Simulation summary

Crystal	Symmetry	Case	Theory	Strain perpendicular to the (0001) plane [%]
Cu2Ti3TeP6O24	R3	-3% biaxial strain parallel to (0001)	r2SCAN	3.008